Formula	Symmetry	Case	Method	Remark	Result
NbRh	Pmma	Au on the Rh site (Au_Rh) (site 1 of 2), substituted fraction x = 1/12	MS0	-	density of states within about 0.4 eV of the Fermi energy 0.815 states/eV per atom
CaFeGe₂Mn (100) surface	I4̄m2	3.9-Å-thick slab	HSE12s	-	calculated energy gap 0.00 eV
Cs2K2TeSe	Imma	-	PET-OMat-S (machine-learned potential)	-	bulk modulus K 12 GPa
MgAlGaO4	Imma	-	GW (G0W0 from r2SCAN)	-	calculated energy gap 6.70 eV
Bi2Pt2O7	Fd-3m	-	DFT-HSE06	-	calculated largest energy gap near the Fermi level 2.091 eV; calculated E_gap (HOMO-LUMO) 2.091 eV
Br₂FY	-	Te on the Br site (Te_Br) in a sheet, substituted fraction x = 1/18	HSEsol	-	ionization potential 7.15 eV
CuIn₂Ni₂ (101̄0) surface	P3̄m1	3.6-Å-thick slab	DFT-r2SCAN	doubtful	density of states within about 0.2 eV of the Fermi energy 0.840 states/eV per atom
Ca2Rh4AlSi3	P-4m2	neutral Si vacancy (5-fold site), 40-atom cell, from the pure elements	DFT-r2SCAN	doubtful	E_f 3.29 eV
A15 Ti3Ir	Pm-3n	Au substituting for Ir, 1 in 8	DFT-r2SCAN	-	density of states within about 0.4 eV of the Fermi energy 1.228 states/eV per atom
P₂Se₄Zr₅	C2/m	neutral P interstitial (Pᵢ), supercell of 33 atoms	DFT (LDA)	-	density of states within about 0.4 eV of the Fermi energy 0.369 states/eV per atom
CoCrV₂	P4/mmm	-	BEEF-vdW	-	net spin moment 0.25 μ_B/atom
Ba2YS3	-	(10-10) film, about 14 Å thick (on the ordered crystal's own axes)	HSE12s+SOC	-	calculated energy gap 0.00 eV
AgCuF₃ (001) surface	Pnma	11.0-Å-thick slab	DFT-r2SCAN	-	maximum local spin moment 0.784 Bohr magnetons
Cd₂Cu₃Ga	P6₃/mmc	-	DFT-PBEsol	-	E_f -0.09 eV/atom
Ag₂Al₄Ga	R3̄m	-	DFT-HSE06	doubtful: it includes the strain energy of another functional's geometry	E_f -0.02 eV/atom
GeNiRh	F4̄3m	-	vdW-DF2	-	volume 16.1 A^3/atom
RbK2I3	P-3m1	(11-20) surface, 12.6 Å film	PET-MAD-S 1.6 (machine-learned potential)	-	surface energy γ 0.20 J m⁻²
CNNi₃	Cmcm	-	AM05	doubtful: it includes the strain energy of another functional's geometry	E_f 0.39 eV/atom
ScTi5Co6	Immm	(001) surface, 12.6 Å film	DFT-PBEsol	-	net spin moment 0.00 μ_B/atom
Ca₃InN₃	P6₃/m	neutral missing Ca atom (v_Ca), supercell of 28 atoms	DFT-r2SCAN	-	mean radial displacement of the defect's first coordination shell (positive outward) -0.542 Å; maximum change in position of a host atom 2.567 Å
CsCuSe₂Zn	Cmme	S on the Se site (S_Se), 25% S-doped	evGW@r2SCAN	-	calculated largest energy gap near the Fermi level 3.553 eV; calculated E_gap (HOMO-LUMO) 3.553 eV
Al₃Ti₂Zr₃	C2	-	MACE-MPA-0 (machine-learned potential)	-	volume 18.9 A^3/atom
AgCoRu₆	P4/mmm	neutral antisite Ag on the Co sublattice (Ag_Co), 32 atoms per supercell, pure elements as reference	MACE-MPA-0 (machine-learned potential)	-	E_f 1.91 eV
L12 Fe3Ga	Pm-3m	Cu substituting for Ga, 1 in 8	DFT-PBEsol	-	substitution energy E_sub 1.17 eV